Calculated properties

crystal; symmetry; system; method; remark; result
In3GaP4; P-43m; (001) in-plane biaxial strain of -3%; PET-OMat-S (machine-learned potential); -; "strain-induced change in total energy 13.48 meV per atom; average in-plane stress (tensile positive) -3.013 GPa"
In4GaAl2P7; R3m; +1.5% [11-20] uniaxial strain; DFT-LDA; -; calculated minimum direct energy gap 0.442 eV
NaCuH2Se2; C2; -; r2SCAN meta-GGA; doubtful: it relaxed to a cell whose proportions differ from the given one's by over 8%; minimum optical phonon frequency ω_min at the Γ point (imaginary modes negative) 58.42 cm^-1
GeY2Sb2Te7; P3m1; (0001) in-plane biaxial strain of +1.5%; DFT-LDA; -; calculated bandgap 0.46 eV